First-principles data

mercury(II) bromide (HgBr₂) (Cmc2₁)
functional: r2SCAN+rVV10
ΔHf: -0.54 eV per atom
lab value: formation enthalpy = -40.8 kcal/mol (single crystal, 298 K)

BaPbAl4O8 (Imm2)
functional: r2SCAN shifted to the HSE06 gap
photon energy at which the direct absorption coefficient reaches 1 μm⁻¹: 5.74 eV
calculated optical absorption onset relative to Eg: 0.07 eV
photon energy at which the direct absorption coefficient reaches 10 μm⁻¹: 5.82 eV
α at 589 nm (direct transitions only): 0.00 per μm
ideal PCE at 0.5 μm absorber thickness (direct transitions only): 0.0 %

Ir₂NbYSb₂ (Pmn2₁)
functional: r2SCAN + SOC
magnitude of the valence-band spin splitting: 0.00 meV
spin splitting of the conduction band: 32 meV

PbTlBr₃ (R3c)
functional: HSE06 hybrid DFT
calculated E_gap: 3.34 eV

La2Co3CuAs4 (P-4m2)
functional: r2SCAN meta-GGA
average atomic basin volume of lanthanum from Bader analysis: 20.3 Å3
average atomic basin volume of cobalt from Bader analysis: 13.1 Å3
average atomic basin volume of copper from Bader analysis: 13.8 Å3
average atomic basin volume of arsenic from Bader analysis: 19.6 Å3

Ni₂ZnAgF₈ (C2/m)
functional: r2SCAN+U
slope of Eg versus pressure: -12.5 meV/GPa
calculated derivative of the band gap with respect to ln V: 1.34 eV
calculated derivative of the smallest direct gap with respect to ln V: 2.02 eV
volume scaling exponent of the magnetic moment: 0.08
bulk modulus: 107 GPa

RbAgPuSe2S (P21/m)
functional: r2SCAN+rVV10
sulfur electric field gradient (Vzz): -1.41 ×10²¹ V/m²
S quadrupolar asymmetry parameter ηQ: 0.14
absolute value of eQV_zz/h at the sulfur nucleus: 2.37 MHz
position of the highest-frequency peak in the sulfur NQR spectrum: 1.19 MHz

BaFeAm2S5 (I4/mcm)
functional: HSE06 hybrid DFT
calculated band gap in one spin channel: 3.32 eV

Pd₂NiCr (P4/mmm)
functional: r2SCAN meta-GGA
ΔHf: -0.06 eV per atom

Bi₃Sn₂Au₃ (Cmcm)
functional: r2SCAN+rVV10
L*: 88
a*: 1
b*: 0.00
metric chroma C*ab: 1

Cu8Ga (I4/mmm)
functional: r2SCAN meta-GGA
Cu-3d N(EF) per eV per Cu atom: 0.11
Ga-4s N(EF) per eV per Ga atom: 0.10
Ga-4p N(EF) per eV per Ga atom: 0.51

GaCuIrNb (F4̄3m)
functional: r2SCAN meta-GGA
effective mass of electrons: 0.36 m0

CaYCuSe3 (P21/m)
functional: r2SCAN meta-GGA
B0: 53 GPa

zinc tetraphosphide (ZnP₄) (P2₁/c)
functional: r2SCAN meta-GGA
atomization energy per atom: 3.15 eV per atom
ρ_calc: 3.42 g cm⁻³

Al₂CaSiN₄ (Pmn2₁)
functional: r2SCAN meta-GGA
Al 3p electron count per atom (filled states): 0.9
occupied Al 3p band center relative to the valence band maximum: -3.30 eV
Si 3p electron count per atom (filled states): 1.1
occupied Si 3p band center relative to the valence band maximum: -4.06 eV
N 2p electron count per atom (filled states): 4.6
occupied N 2p band center relative to the valence band maximum: -2.53 eV

InPd₂Mg₂ (Fdd2)
functional: r2SCAN meta-GGA
resistivity–mean free path product along the worst axis: 19.5 ×10⁻¹⁶ Ω m²

AuCuCa₄N₂ (Amm2)
functional: r2SCAN meta-GGA
elastic stiffness constant C44: 32.6 GPa
elastic stiffness constant C55: 31.6 GPa
elastic stiffness constant C66: 32.1 GPa

Pd₂HgCsF₈ (P1̄)
functional: r2SCAN meta-GGA
conduction-band effective mass at 2° from the a axis: 22 m0

Pt₃BaP (P4/nmm)
functional: r2SCAN meta-GGA
unscreened plasma energy of the conduction electrons: 3.55 eV
unscreened plasma energy (minimum over polarisation directions): 3.48 eV
energy of the lowest plasmon mode: 12.99 eV
solar-weighted absorptance of an optically thick sample: 48 %
visible light transmittance of a 10 nm film: 25 %
spectral extent of optical hyperbolicity: 0.00 eV

NiMnV4O12 (C2)
functional: r2SCAN+U
me* (DOS): 5.3 m0
effective density of states in the conduction band at room temperature: 3.1e+20 cm^-3
CB1–CB2 separation within the CBM spin channel: 0.00 eV
ΔE from CBM to opposite-spin CBM: 0.06 eV
mh*: 27 m0
valence-band density-of-states effective mass: 12 m0

C₁₇H₁₀F₆N₂NiOS₂ (P1̄)
functional: r2SCAN+rVV10
N 2p electron count per atom (filled states): 3.9
occupied N 2p band center relative to the valence band maximum: -5.25 eV
H 1s electron count per atom (filled states): 0.6
occupied H 1s band center relative to the valence band maximum: -6.30 eV
Ni 3d electron count per atom (filled states): 8.5
occupied Ni 3d band center relative to the valence band maximum: -1.71 eV

InPt₄Ni₃ (Pmma)
functional: r2SCAN meta-GGA
Js: 0.36 T
degree of spin polarisation at the Fermi energy: -51 %

Zn₂AuSr₅ (I4/mcm)
functional: r2SCAN meta-GGA
ΔHf: -0.30 eV per atom

LaYCu2O2Se2 (P4mm)
functional: r2SCAN + SOC
magnitude of the valence-band spin splitting: 0.00 meV
spin splitting of the conduction band: 0.00 meV
spin-splitting coefficient α for conduction electrons: 0.14 eV Å

InZrIr₂ (I4/mmm)
functional: r2SCAN meta-GGA
intensity reflection coefficient at 450 nm: 53 %
intensity reflection coefficient at 550 nm: 49 %
intensity reflection coefficient at 633 nm: 50 %
intensity reflection coefficient at 650 nm: 52 %

IrFe₆Si (P4/mmm)
functional: r2SCAN meta-GGA
size of the spin moment per iridium atom with spin-orbit interaction included: 0.87 μ_B
total spin magnetic moment with spin-orbit coupling: 16.57 μB per formula unit

Mn3OF6 (P1)
functional: r2SCAN+U
me* (DOS): 6.9 m0
effective density of states in the conduction band at room temperature: 4.6e+20 cm^-3
CB1–CB2 separation within the CBM spin channel: 0.08 eV
ΔE from CBM to opposite-spin CBM: 2.49 eV
mh*: 9.0 m0
valence-band density-of-states effective mass: 4.4 m0

Ru₂La₂Ge₂C (C2/m)
functional: r2SCAN meta-GGA
unscreened plasma energy of the conduction electrons: 2.76 eV
unscreened plasma energy (minimum over polarisation directions): 2.02 eV
energy of the lowest plasmon mode: 14.55 eV
solar-weighted absorptance of an optically thick sample: 52 %
visible light transmittance of a 10 nm film: 29 %
spectral extent of optical hyperbolicity: 0.00 eV

AgIn(SeO4)2 (R-3)
functional: r2SCAN meta-GGA
elastic stiffness constant C11: 85.4 GPa
elastic stiffness constant C12: 44.5 GPa
elastic stiffness constant C13: 27.1 GPa
elastic stiffness constant C33: 46.5 GPa
elastic stiffness constant C44: 24.8 GPa
elastic stiffness constant C14: 4.5 GPa

C₁₂H₂₁NO₂ (Cc)
functional: HSE06 hybrid DFT
calculated E_gap: 7.21 eV

Sc₂Ba₃O₅F₂ (I4/mmm)
functional: r2SCAN meta-GGA
B0: 100 GPa

In₂Hg₂Sr (I4/mmm)
functional: r2SCAN meta-GGA
ΔHf: -0.42 eV per atom